Simulation summary

r2SCAN molecular dynamics run on silicon carbide [F-43m, cubic], recoiling C atom, one simulation of a primary knock-on atom with 4 bonds to silicon, 0 K cell of 184 atoms, launched with 46.9 eV roughly 3° off [-1-1-1] and 3° from head-on toward a bonded neighbor, launch line passing 0.1 Å from the silicon atom 1.9 Å ahead finished: recoil atom kinetic energy after 24.18 fs = 6.56 eV, recoil atom kinetic energy after 36.8 fs = 0.72 eV, recoil atom kinetic energy after 54.84 fs = 0.15 eV, recoil atom kinetic energy after 81.18 fs = 0.93 eV, recoil atom kinetic energy after 120.77 fs = 1.62 eV, recoil atom kinetic energy after 182.19 fs = 0.87 eV
rev-vdW-DF2 run on *SiHBr → *SiH + *Br on t-WSi2(112) (tetragonal phase, Si-terminated) (remark: not checked against measurements; the surface itself rearranges) finished: energy of reaction with all species adsorbed separately = -0.33 eV
r2SCAN+rVV10 run on amorphous Si3N4 substrate covered with NH2 at 4.3 per nm² and NH at 4.3 per nm², etch step (*N)3Si(OH) + H2O(g) → (*N)2Si(OH)2 + *NH (H2O breaking the Si-N back bond, with a neighbouring group of the surface as the proton's relay), central Si with r(Si–O) = 1.65 Å and r(Si–N) = 1.74, 1.75, 1.77 Å before reaction, scissile bond 1.75 Å, A_cell = 1.16 nm² (remark: not checked against measurements; its edge-sharing tetrahedra may be unusually reactive; one patch of a glass that a learned potential made; one site of one small amorphous model; the surface is metastable, as it has a lower form) finished: product energy minus the sum of the isolated reactant energies = -0.72 eV
RPBE//rev-vdW-DF2 run on the reaction Rh(CH2CHCH2)3* + H* → Rh(CH2CHCH2)2* + CH3CHCH2* on Rh(211) (remark: the saddle is only one stage's, and another may be higher; DFT didn't follow the whole path) finished: activation energy Ea (reference: reactants adsorbed separately) = 1.27 eV
r²SCAN run on amorphous Ga-Zn-O with Ga:Zn = 1:5, Zn atom (bonded to 3 O and 1 H; to 4 O without the defect; 1.71 Å from the defect) at an O vacancy holding two H (charge 0; as two H on metals; the missing O was bonded to 2 Ga and 1 Zn; nearest metals Ga at 1.7 Å, Zn at 1.9 Å, Ga at 2.9 Å, Zn at 3.4 Å and Zn at 3.6 Å) (remark: not checked against measurements; a learned potential made the glass; includes a lasting rearrangement of the glass; with the core hole its sign may differ) finished: initial-state contribution to the Zn 1s binding energy shift from the average over Zn atoms in the defect-free film = 0.19 eV, initial-state Zn 1s core-level binding energy shift relative to the same atom in the defect-free structure = -0.02 eV
HSE06 (partly with r2SCAN force constants) + T-matrix and Boltzmann transport run on beta-Ga2O3 [C2/m], S on O's site, threefold (two octahedral Ga neighbors) O site, neutral, 1e20 defects/cm³, averaged over directions (remark: the same calculation in r2SCAN missed its lab check; probably a little high, from the phonon mesh) finished: lattice thermal conductivity suppression (1 − κL/κL,0) at 300 K = 6.8 %, increase in thermal resistivity at 300 K = 4.5 m K/kW
HSE run on wurtzite-type AlN substituted with calcium on 18.8% of the cation sites and compensating nitrogen vacancies on 6.25% of the nitrogen sites, fully relaxed, single Al39Ca9N45 SQS finished: clamped static relative permittivity perpendicular to the c axis = 9.10, static dielectric constant along c at fixed strain = 13.83
RPBE on rescaled rev-vdW-DF2 geometries run on tetragonal MoSi2(112) slab with one atom of its terminating Si plane replaced by N, optimized geometry has N off its nominal site (remark: the same calculation in rev-vdW-DF2 missed its lab check on pure metals) finished: energy change on replacing one silicon atom with nitrogen drawn from gaseous NH3 less 3/2 H2, the removed atom going to solid silicon = 2.13 eV, solute segregation energy (zero at the corresponding site 4.4 Å deep, negative where this site is more stable) = -2.21 eV
r2SCAN+rVV10 run on a-InGaZnO4 functionalized with OH at 6.9 groups/nm², N atom (bonded to 3 Si; accepting an H bond from O) of intact adsorbed trisilylamine, adsorbed at a surface density of 0.86 × 10¹⁴ per cm² (remark: one small patch, and a learned potential made the glass; the surface is metastable, as it has a lower form; at best metastable, as a reacted form is lower) finished: N-Si bond length (min) = 1.72 Å, largest bond length d(N–Si) = 1.87 Å, H-to-acceptor distance in the hydrogen bond received from oxygen = 1.85 Å, perpendicular height above the outermost heavy atom of the adsorbate-free substrate = 0.9 Å
scalar-relativistic Hartree-Fock run on an isolated pair of neutral N and O atoms, lowest electronic state found, relative to the separate atoms (remark: not checked against measurements) finished: pair interaction energy at an interatomic distance of 0.25 Å = 867.5 eV, pair interaction energy at an interatomic distance of 0.3 Å = 601.9 eV, pair interaction energy at an interatomic distance of 0.35 Å = 432.2 eV, pair interaction energy at an interatomic distance of 0.4 Å = 306.8 eV, pair interaction energy at an interatomic distance of 0.45 Å = 215.6 eV, pair interaction energy at an interatomic distance of 0.5 Å = 150.1 eV
rev-vdW-DF2//r2SCAN+rVV10 run on hydroxylated (-111) surface of monoclinic ZrO2, with 4.5 bridging OH groups per nm², tetrakis(dimethylamido)hafnium adsorbed on a full inhibitor layer of bis(dimethylamino)dimethylsilane (bound by SiMe2(NMe2)2 + H* → SiC4H12N* + C2H7N; 2.3 per nm²), slab cell with a surface area of 1.33 nm² (remark: not checked against measurements; the reference layer relaxed to a lower form) finished: adsorption energy of the intact molecule, negative when bound = -0.47 eV
r2SCAN + Boltzmann transport with a constant mean free path run on β-LiPb [Pm-3m], r2SCAN structure (remark: not checked against measurements; the lattice has imaginary phonons at 295 K in one or more functionals) finished: relative resistivity change in a transverse magnetic field (orbital effect, averaged over three axes, B times mean free path of 100 T nm) = 1.9 %, relative resistivity change in a transverse magnetic field (orbital effect, averaged over three axes, B times mean free path of 1000 T nm) = 35 %, ordinary (orbital) longitudinal magnetoresistance averaged over three axes at a field–mean-free-path product of 100 T nm = 0.59 %, ordinary (orbital) longitudinal magnetoresistance averaged over three axes at a field–mean-free-path product of 1000 T nm = 9.6 %
PBE0-D3(BJ) run on gaseous S(OH) finished: dipole moment = 1.66 D, E(HOMO) = -6.82 eV, calculated HOMO-LUMO separation = 3.31 eV, vibrational zero-point energy = 35.1 kJ mol⁻¹, S° at T = 298 K = 240 J/(mol K), harmonic IR peak position of the most intense band = 3808 1/cm
PBEsol + dilute-defect thermodynamics run on RhSi [Pnma], 0.2 at.% excess Rh (remark: the same calculation in r2SCAN missed its lab check on diffusion in compounds; a lower path may exist) finished: Ea,eff for V_Rh-mediated diffusion along [001] at 300 °C (formation + migration) = 7.04 eV, effective activation energy for diffusion along c via the Rh antisite-vacancy pair at 300 °C (formation + migration) = 1.82 eV, effective activation energy for diffusion along c via the Si antisite-vacancy pair at 300 °C (formation + migration) = 12.13 eV, effective diffusion activation energy parallel to c at 300 °C, divacancy mechanism, including formation and migration terms = 5.66 eV, effective activation energy of Rh interstitial diffusion along the c axis at 300 °C (formation + migration) = 3.61 eV
r2SCAN+rVV10 run on Si(100)-(2×1), with one OH and one H on each dimer, and every OH on the same side of the row, reaction O-H* + SiH2(NEt2)2 → O-SiH2(NEt2)* + HNEt2 (first ligand exchange), 1.18 nm² cell (remark: crowded by its periodic images) finished: ZPE shift of the forward reaction barrier, from the adsorbed state = 0.03 eV, ZPE correction to the transition state energy, referenced to the separated reactants = 0.06 eV
RPBE//rev-vdW-DF2 run on Al(CH3CH(CH2)CH3)2F adsorbate on the (110) face of NiAl terminated by aluminum and nickel (remark: the same calculation in rev-vdW-DF2 missed its lab check) finished: E_ads (negative if bound) = -0.17 eV, formation energy relative to Al(s), CH4(g), HF(g) and H2(g) = 4.87 eV
HSE06+rVV10 on r2SCAN+rVV10 geometries run on one Li atom on free-standing monolayer 1H-MoSe2 with two neighbouring empty Se columns (remark: the same calculation in r2SCAN+rVV10 missed its lab check) finished: Eb at the lowest-energy site, relative to the free atom (positive = bound) = 2.97 eV, transition-state energy relative to the isolated atom, for passage through the sheet = -2.11 eV, lowest-energy-site energy with respect to an adatom on the pristine monolayer = -1.35 eV, transition-state energy for passing through the sheet, relative to an adatom on the pristine sheet = -0.49 eV
HSE06 on r2SCAN+rVV10 geometries run on zinc blende ZnO with Li on 4.17% of the cation sites and In on 4.17% of the cation sites, stress-free, one quasi-random Zn44Li2In2O48 cell (remark: not checked against measurements) finished: E − Ewz = 33.3 meV per formula unit
r2SCAN on r2SCAN+rVV10 geometries run on fluorosilicate glass (SiOF) with 7 atomic percent fluorine (model composition Si36F8O68), reaction Si-F + HCl → Si-Cl + HF of one molecule with one Si-F bond, lowest value found among bonds of this type (remark: barely checked against measurements; the glass is a bond-switching model; probably about 0.2 eV too low, to judge by coupled cluster on molecules) finished: reaction barrier measured from the free molecule and the empty glass = 1.67 eV
ωB97M-V/SMD//B3LYP-D4 run on conversion of H3PO4 and GeF(OH)2(OSiH3) to P(O)(OH)2(OGeF(OH)2) and SiH3(OH) in aqueous medium, undissociated species, c = 1 mol/L, pure H2O as implicit solvent only (remark: checked against only a few measurements) finished: reaction free energy at 25 °C = 7.7 kJ mol⁻¹, electronic energy of reaction = 0.4 kJ mol⁻¹
ωB97M-V//ωB97X-D3(BJ) run on the gas-phase dissociation InMe2(CH2tBu)⁻ → InMe2⁻ + CH2tBu (remark: not checked against measurements) finished: reaction energy for dissociation at 0 K = 1.70 eV
LAK on r2SCAN geometries run on amorphous In-Ga-Zn oxide (In:Ga:Zn = 10:1:1), In atom (bonded to 5 O at 2.10 to 2.19 Å), defect-free, quenched sample 2 (remark: such values missed their lab check, which had only other elements; a learned potential made the glass) finished: C_Q(¹¹⁵In) = 137 MHz
RPBE//rev-vdW-DF2 run on atomic I overlayer on CsCl-type RuSi(110) terminated by both Ru and Si, lateral cell area: 0.97 nm² (remark: not checked against measurements) finished: ΔEf per adsorbate at 1.0 nm^-2 vs. I2(g), mean = -1.12 eV, ΔEf per adsorbate at 2.1 nm^-2 vs. I2(g), mean = -1.14 eV, ΔEf per adsorbate at 3.1 nm^-2 vs. I2(g), mean = -1.12 eV, ΔEf per adsorbate at 4.1 nm^-2 vs. I2(g), mean = -1.13 eV, ΔEf per adsorbate at 5.1 nm^-2 vs. I2(g), mean = -0.91 eV, ΔEf per adsorbate at 6.2 nm^-2 vs. I2(g), mean = -0.78 eV
B2GP-PLYP-D3(BJ)//ωB97X-D3(BJ) run on gaseous VH, name: vanadium monohydride (remark: not checked against measurements) finished: ionization energy without geometry relaxation = 6.91 eV, adiabatic ionization energy (AIE) = 6.90 eV, VEA = 0.49 eV, electron affinity (adiabatic) = 0.52 eV, anion vertical detachment energy = 0.55 eV